Computed values

LAK on r2SCAN geometries run on low-density amorphous InGaZnO4 (5.53 g/cm³), O atom (neighbours Ga at 1.89 Å (which has 4 O), Zn at 2.07 Å (5 O), In at 2.18 Å (5 O), In at 2.34 Å (6 O); H at 2.25 Å; 2.25 Å from the defect) at interstitial H (charge 0; as H on metal; nearest metals Zn at 1.8 Å, In at 2.4 Å, Zn at 2.5 Å, In at 2.9 Å and Ga at 3.2 Å) (remark: a learned potential made the glass; this form is never the stable one in HSE06) finished: ¹⁷O isotropic hyperfine coupling constant = -54.3 MHz, principal ¹⁷O hyperfine coupling constant of smallest magnitude = -41.4 MHz, intermediate-magnitude ¹⁷O A-tensor principal component = -41.7 MHz, largest-magnitude principal value of the ¹⁷O hyperfine tensor = -79.8 MHz